Computed values

| compound | system | theory | remark | result |
|---|---|---|---|---|
| aminated m-HfO2(001) with 3.8 bridging NH2/nm² and 3.8 bridging OH/nm² | MoO2Cl2 adsorbed on a full inhibitor layer of aniline (bound by aniline + NH2* → C6H6N* + NH3; 3.8 per nm²), lateral cell area: 1.06 nm² | transition-state theory on r²SCAN+rVV10 | not checked against measurements; the slab has a lower form; with estimated vibrations | Arrhenius activation energy of molecular desorption (400 °C) 0.46 eV; log10 of the prefactor of molecular desorption in s⁻¹ (400 °C) 16.4; log10 of the rate constant of molecular desorption in s⁻¹ (250 °C) 11.9; log10 of the rate constant of molecular desorption in s⁻¹ (400 °C) 13.0 |
| clean Ru(0001) surface | tris(tert-butoxy)(hydroxy)silane adsorbed on a full inhibitor layer of aniline (bound by aniline → C6H6N* + ½ H2; 1.9 per nm²), lateral cell area: 1.57 nm² | transition-state theory on optB88-vdW//r²SCAN+rVV10 | not checked against measurements; with estimated vibrations | Arrhenius activation energy of molecular desorption (250 °C) 1.61 eV; log10 of the rate constant of molecular desorption in s⁻¹ (150 °C) 0.5; log10 of the rate constant of molecular desorption in s⁻¹ (250 °C) 4.2; log10 of the rate constant of molecular desorption in s⁻¹ (350 °C) 6.7 |
| β-Si3N4(0001) with 6.0 OH/nm² and 6.0 NH/nm² | MoCl5 adsorbed on a full inhibitor layer of bis(dimethylamino)dimethylsilane (bound by SiMe2(NMe2)2 + H* → SiC4H12N* + C2H7N; 2.0 per nm²), lateral cell area: 1.50 nm² | transition-state theory on rev-vdW-DF2//r²SCAN+rVV10 | not checked against measurements; the slab has a lower form; with estimated vibrations | Arrhenius activation energy of molecular desorption (400 °C) 0.46 eV; log10 of the rate constant of molecular desorption in s⁻¹ (250 °C) 12.1; log10 of the rate constant of molecular desorption in s⁻¹ (400 °C) 13.1 |
| amorphous SiO2 at 4.1 OH·nm⁻² bearing the O-Ru(EtCp)* species left when Ru(EtCp)(NC4H4) reacts with O-H* and loses its pyrrolyl ligand as pyrrole | H2 adsorbed, lateral cell area: 1.45 nm² | transition-state theory on r²SCAN+rVV10 | not checked against measurements; one patch of a glass that a learned potential made; the precursor's own reaction is doubtful; the slab has a lower form | Arrhenius activation energy of molecular desorption (250 °C) 0.36 eV; log10 of the prefactor of molecular desorption in s⁻¹ (250 °C) 15.2; log10 of the rate constant of molecular desorption in s⁻¹ (150 °C) 10.9; log10 of the rate constant of molecular desorption in s⁻¹ (250 °C) 11.7; log10 of the rate constant of molecular desorption in s⁻¹ (350 °C) 12.3; log10 of the rate constant of molecular desorption in s⁻¹ (450 °C) 12.7 |
| bare W(110) | tetrakis(dimethylamido)molybdenum adsorbed on a full inhibitor layer of aniline (bound by aniline → C6H6N* + ½ H2; 2.7 per nm²), 1.48 nm² cell | transition-state theory on optB88-vdW//r²SCAN+rVV10 | not checked against measurements; with estimated vibrations | Arrhenius activation energy of molecular desorption (250 °C) 0.88 eV; log10 of the rate constant of molecular desorption in s⁻¹ (150 °C) 8.1; log10 of the rate constant of molecular desorption in s⁻¹ (250 °C) 10.2; log10 of the rate constant of molecular desorption in s⁻¹ (350 °C) 11.5 |
| bare Pt(111) | MoCl5 adsorbed on a full inhibitor layer of butanethiol (bound by BuSH → C4H9S* + ½ H2; 5.4 per nm²), less one molecule per cell,, 1.67 nm² cell | transition-state theory on r²SCAN+rVV10 | not checked against measurements; the inhibitors move aside, over an unknown barrier; with estimated vibrations | Arrhenius activation energy of molecular desorption (400 °C) 1.65 eV; log10 of the prefactor of molecular desorption in s⁻¹ (400 °C) 18.2; log10 of the rate constant of molecular desorption in s⁻¹ (250 °C) 2.3; log10 of the rate constant of molecular desorption in s⁻¹ (400 °C) 5.8; log10 of the rate constant of molecular desorption in s⁻¹ (550 °C) 8.1 |
| Si(100)-(2×1), with one OH and one H on each dimer, and every OH on the same side of the row | MoCl5 adsorbed on a full inhibitor layer of (dimethylamino)trimethylsilane (bound by SiMe3(NMe2) + H* → SiC3H9* + C2H7N; 3.4 per nm²), 1.18 nm² cell | transition-state theory on HSE06-D3(BJ)//r²SCAN+rVV10 | not checked against measurements; its electronic state is in doubt; with estimated vibrations | Arrhenius activation energy of molecular desorption (400 °C) 0.48 eV; log10 of the rate constant of molecular desorption in s⁻¹ (250 °C) 11.9; log10 of the rate constant of molecular desorption in s⁻¹ (400 °C) 13.0 |
| Si0.5Ge0.5(100) whose mixed Si-Ge dimers bear OH on Si and H on Ge, on alternating sides of the row | HfCl4 adsorbed on a full inhibitor layer of (dimethylamino)trimethylsilane (bound by SiMe3(NMe2) + H* → SiC3H9* + C2H7N; 3.3 per nm²), less one molecule per cell,, lateral cell area: 1.22 nm² | transition-state theory on rev-vdW-DF2//r²SCAN+rVV10 | not checked against measurements; one random arrangement of the alloy; with estimated vibrations | Arrhenius activation energy of molecular desorption (250 °C) 0.88 eV; log10 of the rate constant of molecular desorption in s⁻¹ (150 °C) 7.4; log10 of the rate constant of molecular desorption in s⁻¹ (250 °C) 9.4; log10 of the rate constant of molecular desorption in s⁻¹ (350 °C) 10.8 |
| TiN(111) with a full monolayer of O at the next-layer N lattice sites and 1/3 ML H bonded to O | HfCl4 adsorbed on a full inhibitor layer of 3-hexyne (bound by hexyne + H* → C6H11*; 3.1 per nm²), less one molecule per cell,, lateral cell area: 1.62 nm² | transition-state theory on r²SCAN+rVV10 | not checked against measurements; with estimated vibrations | Arrhenius activation energy of molecular desorption (250 °C) 0.45 eV; log10 of the prefactor of molecular desorption in s⁻¹ (250 °C) 16.5; log10 of the rate constant of molecular desorption in s⁻¹ (150 °C) 11.0; log10 of the rate constant of molecular desorption in s⁻¹ (250 °C) 12.1; log10 of the rate constant of molecular desorption in s⁻¹ (350 °C) 12.8 |
| amorphous Al2O3 with 7.2 OH/nm² | (cyclopentadienyl)indium adsorbed on a full inhibitor layer of (dimethylamino)trimethylsilane (bound by SiMe3(NMe2) + H* → SiC3H9* + C2H7N; 2.7 per nm²), less one molecule per cell,, lateral cell area: 1.11 nm² | transition-state theory on HSE06-D3(BJ)//r²SCAN+rVV10 | not checked against measurements; one patch of a glass that a learned potential made; the slab has a lower form; with estimated vibrations | Arrhenius activation energy of molecular desorption (250 °C) 0.88 eV; log10 of the rate constant of molecular desorption in s⁻¹ (150 °C) 5.6; log10 of the rate constant of molecular desorption in s⁻¹ (250 °C) 7.6; log10 of the rate constant of molecular desorption in s⁻¹ (350 °C) 9.0 |
| amorphous MoO3 surface bearing 4.1 OH groups per square nanometer, a model of the native oxide on Mo metal | tricarbonyl(trimethylenemethane)ruthenium adsorbed on a full inhibitor layer of pyridine (bound by pyridine → C5H4N* + H*; 2.0 per nm²), less one molecule per cell,, lateral cell area: 1.46 nm² | transition-state theory on r²SCAN+rVV10 | not checked against measurements; one patch of a glass that a learned potential made; with estimated vibrations | Arrhenius activation energy of molecular desorption (250 °C) 0.69 eV; log10 of the prefactor of molecular desorption in s⁻¹ (250 °C) 17.6; log10 of the rate constant of molecular desorption in s⁻¹ (150 °C) 9.4; log10 of the rate constant of molecular desorption in s⁻¹ (250 °C) 11.0; log10 of the rate constant of molecular desorption in s⁻¹ (350 °C) 12.0 |
| bare TaN(100) (cubic, distorted) | MoO2Cl2 adsorbed on a full inhibitor layer of (dimethylamino)trimethylsilane (bound by SiMe3(NMe2) → SiC5H14N* + ½ H2; 1.9 per nm²), less one molecule per cell,, lateral cell area: 1.54 nm² | transition-state theory on optB88-vdW//r²SCAN+rVV10 | not checked against measurements; a better pose may have been missed; its electronic state is in doubt; the ideal slab's distortion is peculiar to this cell; with estimated vibrations | Arrhenius activation energy of molecular desorption (400 °C) 4.98 eV; log10 of the rate constant of molecular desorption in s⁻¹ (250 °C) -28.2; log10 of the rate constant of molecular desorption in s⁻¹ (400 °C) -17.5; log10 of the rate constant of molecular desorption in s⁻¹ (550 °C) -10.7 |
| clean Cu(100) surface | MoCl5 adsorbed on a full inhibitor layer of butanethiol (bound by BuSH → C4H9S* + ½ H2; 5.9 per nm²), lateral cell area: 1.01 nm² | transition-state theory on rev-vdW-DF2//r²SCAN+rVV10 | not checked against measurements; each molecule is taken to wait as the bound ion; the adsorbed precursor is ionized, so this holds only at about one per cell; with estimated vibrations | Arrhenius activation energy of molecular desorption (400 °C) 0.98 eV; log10 of the rate constant of molecular desorption in s⁻¹ (250 °C) 7.4; log10 of the rate constant of molecular desorption in s⁻¹ (400 °C) 9.5; log10 of the rate constant of molecular desorption in s⁻¹ (550 °C) 10.8 |
| bare Mo(110) | MoCl5 adsorbed on a full inhibitor layer of benzenethiol (bound by PhSH → C6H5S* + ½ H2; 2.0 per nm²), less one molecule per cell,, 1.54 nm² cell | transition-state theory on r²SCAN+rVV10 | not checked against measurements; with estimated vibrations | Arrhenius activation energy of molecular desorption (400 °C) 6.90 eV; log10 of the prefactor of molecular desorption in s⁻¹ (400 °C) 18.1; log10 of the rate constant of molecular desorption in s⁻¹ (250 °C) -48.4; log10 of the rate constant of molecular desorption in s⁻¹ (400 °C) -33.6; log10 of the rate constant of molecular desorption in s⁻¹ (550 °C) -24.2 |
| native-oxide model for ruthenium consisting of a disordered RuO2 layer on Ru(0001) with 3.8 OH per square nanometre | bis(ethylcyclopentadienyl)ruthenium adsorbed on a full inhibitor layer of bis(dimethylamino)dimethylsilane (bound by SiMe2(NMe2)2 + H* → SiC4H12N* + C2H7N; 1.9 per nm²), lateral cell area: 1.57 nm² | transition-state theory on optB88-vdW//r²SCAN+rVV10 | not checked against measurements; its electronic state is in doubt; one patch of a glass that a learned potential made; with estimated vibrations | Arrhenius activation energy of molecular desorption (250 °C) 0.89 eV; log10 of the rate constant of molecular desorption in s⁻¹ (150 °C) 7.6; log10 of the rate constant of molecular desorption in s⁻¹ (250 °C) 9.7; log10 of the rate constant of molecular desorption in s⁻¹ (350 °C) 11.0 |